Simulation summary

theta-Al2O3 (C2/m), interstitial hydrogen (H_i), charge 0, spin 1/2, about Cs symmetry, nucleus: Al with 6 O at 1.85 to 2.01 Å, 4.01 Å from the atom with the most spin, mean of 2 alike by PBEsol on HSE06 geometries (remark: this charge is never the stable one) -> quadrupole coupling constant C_Q(²⁷Al) 2.97 MHz, Voronoi spin population of the atom 0.006 electrons
amorphous phosphosilicate with a 1:8 phosphorus-to-silicon atom ratio (represented by Si32P4O74), reaction P=O + H2O → P(OH)-OH of one molecule with one P=O bond, at one 1.46 Å bond picked as typical, with the attacked P bonded to 4 O, and the double bond's O to 1 P by r2SCAN on r2SCAN+rVV10 geometries (remark: the same calculation in r2SCAN+rVV10 missed its lab check on reaction energies; the glass is a bond-switching model) -> reaction energy relative to the gas-phase molecule and the pristine glass (negative = exothermic) 0.51 eV
OH over fluorinated rutile SnO2(110) bearing F at 4.7 nm⁻² in terminal and 4.7 nm⁻² in bridging sites, 0.78 intact molecules per nm² by r2SCAN+rVV10 (remark: not checked against measurements; depends on the slab's thickness) -> E_ads (negative for stable adsorption) -0.63 eV
SiO2/Mo(110) interface with a thin melt-quenched SiO2 layer on bcc Mo, layer loading 40 atoms per square nanometre, mean of 2 model structures, 112 Å² cell in plane by LAK + Boltzmann transport (remark: the same calculation in r2SCAN missed its lab check; a learned potential made the layer) -> surface diffuseness 1 − p (0 = fully specular) 0.716, surface-scattering contribution to the resistivity–thickness product per surface, thick-film limit, averaged over current directions 7.80 μΩ cm nm, (ρ − ρ_bulk)·d per surface of a thick film, current parallel to [001] 9.36 μΩ cm nm, (ρ − ρ_bulk)·d per surface of a thick film, current parallel to [1-10] 6.24 μΩ cm nm
unsupported 5-cation-layer HfO2 (211) slab cleaved from the antipolar Pbca phase, Miller indices referred to a 10.0 × 5.2 × 5.0 Å cell, under +3% biaxial strain, clean surfaces by r2SCAN+rVV10 (remark: not checked against measurements) -> ⟨M–O⟩ bond length of 2-coordinated O at the lower-vacuum-level termination 2.00 Å, mean Bader charge on O atoms coordinated by 2 cations on the lower-vacuum-level face -1.27 e, ⟨M–O⟩ bond length of 3-coordinated O at the lower-vacuum-level termination 2.15 Å, mean Bader charge on O atoms coordinated by 3 cations on the lower-vacuum-level face -1.33 e, ⟨M–O⟩ bond length of 4-coordinated O at the lower-vacuum-level termination 2.21 Å, mean Bader charge on O atoms coordinated by 4 cations on the lower-vacuum-level face -1.35 e
molybdenum (100) surface, bare before adsorption, with 2.5 × 10¹⁴ S atoms/cm² adsorbed, reaction S(g) → S(surface), periodic surface cell, 0.79 nm² in area by rev-vdW-DF2//r2SCAN+rVV10 (remark: r2SCAN+rVV10 missed its lab check; r2SCAN+rVV10's magnetism here may be an artefact) -> mean reaction energy between zero coverage and this coverage -6.82 eV
amorphous TiO2 film surface with an areal OH density of 4.1/nm², reaction [C4H9S]* + Ru(EtCp)2 → EtCp* + [C4H9S]Ru(EtCp) (Ru(EtCp)2 = bis(ethylcyclopentadienyl)ruthenium) at a full inhibitor layer of butanethiol (bound by BuSH + OH* → C4H9S* + H2O; 2.7 per nm²), 1.46 nm² of surface per supercell by r2SCAN+rVV10 (remark: not checked against measurements; from a constrained structure, not a true saddle; one patch of a glass that a learned potential made; the constraint may raise the top; the products lie above the transition state) -> energy of the transition state with respect to the separated reactants 1.14 eV
thermal ALD of Ru on Ru(0001) from Ru(EtCp)2, then (CH3)3CNH2, doses: 10 Pa for 2 s then 100 Pa for 10 s, with 5 s purges by a mean-field microkinetic model on RPBE//rev-vdW-DF2 (worse than guessing on published processes) (remark: this model missed its lab check; the model has no sink for the precursor's carbon, so any that stays limits growth; no growth of Ru; that may be false, as this functional puts deposition too far uphill) -> net Ru deposition per ALD cycle at 100 °C 0.00 atoms/nm², net Ru deposition per ALD cycle at 200 °C 0.00 atoms/nm²
gaseous TiClI, name: chloroiodotitanium by CCSD(T)//ωB97X-D3(BJ) (remark: not checked against measurements; probably a little low, as the bonds to iodine come out too short) -> VEA 1.18 eV
O vacancy with 2 N in place of 2 O beside it near the interface of amorphous Al2O3 on amorphous InGaZnO4, within non-crystalline Al2O3, 0.4 Å from interface no. 2 by DFT-HSE06 (remark: one site in one model; the defect moves or rebonds away from this site) -> net magnetic moment (spin only) in charge state +2 0.00 μ_B
amorphous InGaZnO_x (In/Ga/Zn molar ratio 1/1/2), Ga atom (bonded to 4 O; 2.60 Å from the defect) at interstitial H (charge +1; as a hydroxyl; nearest metals Ga at 2.4 Å, Ga at 2.6 Å, In at 2.8 Å, Zn at 3.1 Å and In at 3.3 Å) by DFT-r2SCAN (remark: not checked against measurements; a learned potential made the glass; without the cell's charged background, about 0.2 eV higher per unit of positive charge; with the core hole its sign may differ) -> initial-state Ga 1s core-level shift (CLS) from the mean Ga binding energy in the defect-free film -0.20 eV, initial-state Ga 1s core-level binding energy shift relative to the same atom in the defect-free structure 0.09 eV
methylated amorphous SiO2 as a model for SiOCH, with 2.8 Si–CH3 nm⁻² and 1.4 OH nm⁻², reaction [C8H17O3P]H* + Ru(EtCp)2 → [C8H17O3P]Ru(EtCp)* + EtCpH (Ru(EtCp)2 = bis(ethylcyclopentadienyl)ruthenium) at a full inhibitor layer of octylphosphonic acid (bound by OctPO3H2 + OH* → PC8H18O3* + H2O; 0.7 per nm²), 1.45 nm² of surface per supercell by HSE06-D3(BJ)//r2SCAN+rVV10 (remark: not checked against measurements; one patch of a glass that a learned potential made; the separated products may be too high; the slab may have a lower form) -> energy of the separated products relative to the separated reactants 1.95 eV
Te–Pt pair (neutral atoms, isolated), lowest state found, head-on (180° c.m. scattering), c.m. energies by scalar-relativistic LDA (remark: not checked against measurements; lacks spin-orbit coupling, which matters here) -> minimum approach distance at an energy of 1 eV 1.837 Å, minimum approach distance at an energy of 3 eV 1.787 Å, minimum approach distance at an energy of 10 eV 1.671 Å, minimum approach distance at an energy of 30 eV 1.499 Å, minimum approach distance at an energy of 100 eV 1.258 Å
diamond cubic Si, interstitial boron (B_i), charge 0, spin 1/2, about Cs symmetry, nucleus: Si with 4 Si at 2.35 to 2.36 Å, 5.61 Å from the atom with the most spin, mean of 2 alike by DFT-HSE06 (remark: this charge is never the stable one; the isotropic part lacks core polarization) -> ²⁹Si A-tensor principal component of least magnitude -20.4 MHz, ²⁹Si hyperfine parameter A_2 (principal values ordered by magnitude) -21.0 MHz, largest-magnitude principal component of A(²⁹Si) -27.5 MHz
P–Y pair (neutral atoms, isolated), state: lowest found, ratio: interaction energy / unscreened nuclear repulsion energy by scalar-relativistic r2SCAN (remark: not checked against measurements) -> screening function χ at an internuclear separation of 1.8 Å 0.000228, screening function χ at an internuclear separation of 2 Å -0.000496, screening function χ at an internuclear separation of 2.2 Å -0.000834
bare amorphous InGaZnO4, Cl atom (bonded to Zr, and to In of the surface) of intact adsorbed ZrCl4, coverage 0.86 per nm² by r2SCAN ΔSCF on r2SCAN+rVV10 geometries (remark: its lab check passed, but had no case like this; one small patch, and a learned potential made the glass) -> Cl 2p3/2 XPS peak position on a binding-energy scale zeroed at the adsorbate-free surface's vacuum level and calibrated with one measured line 204.75 eV
a 4-atom W cluster on Cu(111), lowest form found, unreacted with the surface by DFT-PBEsol (remark: the same calculation in r2SCAN+rVV10 missed its lab check; rests on an intact structure that is metastable against reacting with the surface) -> energy per atom to break the cluster up completely into isolated adatoms on the surface 2.90 eV, E_detach (one atom to an isolated adatom) 3.55 eV, energy per atom relative to the bulk metal 2.67 eV, binding energy per atom relative to free atoms (positive = bound) 6.47 eV, energy cost of dividing into two surface-bound clusters with 2 and 2 atoms 3.91 eV
amorphous gallium zinc oxide with an atomic Ga:Zn ratio of 1:1, Ga atom (neighbours O at 1.82, 1.83, 1.88 and 1.91 Å; nearest metal Zn at 3.03 Å; 4.11 Å from the defect) at an O vacancy holding one H (charge 0; as H on metal; the missing O was bonded to 1 Ga and 3 Zn; nearest metals Zn at 2.0 Å, Zn at 2.0 Å, Ga at 2.0 Å, Zn at 2.1 Å and Zn at 3.6 Å) by LAK on r2SCAN geometries (remark: a learned potential made the glass; this form is never the stable one in HSE06) -> site-projected s spin magnetisation (PAW sphere) 0.004 electrons, p-orbital spin population in the atom's PAW sphere 0.005 electrons, d spin density integrated over the atom's PAW sphere 0.002 electrons
reaction Mo((CH3)3CN)2* → Mo(CH3C(CH2)(CH3)N)((CH3)3CN)* + H* on Si-terminated tetragonal MoSi2(112) by rev-vdW-DF2 (remark: this method puts whole depositions too far uphill) -> surface reaction energy ΔE, each adsorbate in its own cell -0.51 eV
YGe3 (Cmcm), at the r2SCAN equilibrium geometry, lattice constants ordered c < a < b by PBEsol + Boltzmann transport with a constant mean free path (remark: the same calculation in r2SCAN missed its lab check; so anisotropic that a polycrystal's value can lie far from the mean) -> ordinary R_H at 295 K (H ∥ a, low-field limit, negative if electron-like) -1.73 ×10⁻¹⁰ m³/C, weak-field ordinary Hall coefficient at 295 K with the magnetic field along the b axis 3.14 ×10⁻¹⁰ m³/C, initial slope dρ_H/dB of the ordinary Hall resistivity at 295 K for B ∥ c (negative if electron-like) 1.82 ×10⁻¹⁰ m³/C, 295 K ordinary Hall coeff. (low field, avg. over directions, − for electrons, + for holes) 1.08 ×10⁻¹⁰ m³/C
amorphous In-Ga-Zn oxide (In:Ga:Zn = 4:1:1), O atom (bonded to 3 In; 2.63 Å from the defect) at an O vacancy (charge 0; the missing O was bonded to 3 In and 1 Ga; nearest metals Ga at 1.5 Å, In at 1.8 Å, In at 2.3 Å, In at 2.8 Å and In at 3.8 Å) by LAK on r2SCAN geometries (remark: such values missed their lab check; a learned potential made the glass; the sign means little, as η is near 1) -> C_Q(¹⁷O) -4.61 MHz
3C-SiC (F-43m), Au on Si's site, neutral, 3 unpaired electrons, 1e20 defects/cm³ by HSE06 (partly with r2SCAN force constants) + T-matrix and Boltzmann transport (remark: the same calculation in r2SCAN missed its lab check; leaves out scattering by the defect's spin or reorientation; from a small supercell, whose images affect the defect strongly) -> defect contribution to the mean phonon scattering rate at 2 THz 8.2 ns⁻¹, defect contribution to the mean phonon scattering rate at 3 THz 1200 ns⁻¹, defect contribution to the mean phonon scattering rate at 4 THz 83 ns⁻¹, defect contribution to the mean phonon scattering rate at 6 THz 39 ns⁻¹, defect contribution to the mean phonon scattering rate at 8 THz 66 ns⁻¹, defect contribution to the mean phonon scattering rate at 12 THz 99 ns⁻¹
NH2NH/W(110) adsorption system by rev-vdW-DF2 -> total net Bader charge summed over the adsorbate atoms -0.51 e, adsorption-induced work function change at a coverage of one adsorbate per 1.14 nm² -0.83 eV, highest unscaled harmonic adsorbate frequency ω_max 3338 1/cm
Si–Si bond oxidation by HO2⁻ in water at a Si(OH)F-Si edge site of the H-capped Si10 cage cluster modeling Si(100), 3 additional explicit water molecules, 1 M etchant, stepwise oxidation by r2SCAN-D4/SMD//B3LYP-D4 (remark: this method missed its lab check; no saddle was found, so a constrained structure stands in for it) -> first transition-state free energy referenced to the reactants at infinite separation (silicon–oxygen bond formation, 25 °C) 9.5 kJ/mol